Calculated properties

HISS run on Sr2Pt4Zn3Al in P-4m2, no. 115, neutral zinc vacancy (V_Zn) (4-fold site), supercell size: 40 atoms finished: D(E) averaged from about 0.4 eV below to about 0.4 eV above E_F = 0.265 states/eV per atom
SCAN run on Sn5Ge7 in P3, no. 143, substitutional arsenic impurity at the germanium site (As_Ge) (next to 1 Ge and 3 Sn), substitution level 1/21 finished: D(E) averaged from about 0.4 eV below to about 0.4 eV above E_F = 0.189 states/eV per atom
WC run on YCu3P2 in P-1, no. 2 finished: D(E) averaged from about 0.4 eV below to about 0.4 eV above E_F = 0.243 states/eV per atom
BLYP run on ScAl2Te4 in Imma, no. 74 finished: D(E) averaged from about 0.4 eV below to about 0.4 eV above E_F = 0.407 states/eV per atom
HSE12s run on Sc4Rh2CoZn in R-3m, no. 166 finished: D(E) averaged from about 0.4 eV below to about 0.4 eV above E_F = 0.417 states/eV per atom
WC run on Ga2AlN2P in P6_3mc, no. 186, substitutional mercury impurity at the gallium site (Hg_Ga) (3-fold site), with 25% mercury finished: D(E) averaged from about 0.4 eV below to about 0.4 eV above E_F = 0.177 states/eV per atom
HSE06 run on Ta5Ti3C8 in C2/m, no. 12, neutral carbon vacancy (V_C) (site 2 of 3), supercell size: 32 atoms finished: D(E) averaged from about 0.4 eV below to about 0.4 eV above E_F = 0.242 states/eV per atom
r²SCAN+rVV10 run on Fe3Co5 in P4mm, no. 99, substitutional manganese impurity at the iron site (Mn_Fe) (site 1 of 3), substitution level 1/12 finished: D(E) averaged from about 0.4 eV below to about 0.4 eV above E_F = 0.653 states/eV per atom, degree of spin polarisation around E_F = -58.19 %, total magnetization of the cell = 72.19 Bohr magnetons, maximum atom-resolved spin moment = 3.420 Bohr magnetons